DFT results

Within r2SCAN0, Cd2Zn2Se2TeS (P3) is found to have a calculated VBM–CBM gap of 2.99 eV.
MgAuBi (P4/nmm) was studied in PET-OMat-S (machine-learned potential), where its formation energy from the elements equals -0.20 eV per atom.
Ag2CoAl (P4/mmm) was studied in DFT-r2SCAN, where its average Fermi velocity equals 3.331 10⁵ m/s.
Within DFT-PBEsol, Mo2Rh3 (P-3m1) is found to have a unit-cell edge length a of 2.714 Å, a c of 22.49 Å, a mass density of 11.59 g/cm³, an average nearest-neighbor distance of 2.666 Å, a minimum distance from Mo to its nearest neighbors of 2.644 Å and a distance from Mo to its farthest first-shell neighbor of 2.909 Å.
MgTi11Si8 (P4/m) was studied in optB88-vdW, where its calculated VBM–CBM gap equals 0.00 eV.
Within DFT-PBE, Pb4HgSnTe6 (P-3m1) is found to have a calculated VBM–CBM gap of 0.16 eV.
Ga2TaNbN4 (P-6m2) was studied in PET-OMat-S (machine-learned potential), where its formation energy from the elements equals -0.54 eV per atom.
Within DFT-PBEsol, NbMoCo4 (F-43m) is found to have a calculated VBM–CBM gap of 0.00 eV.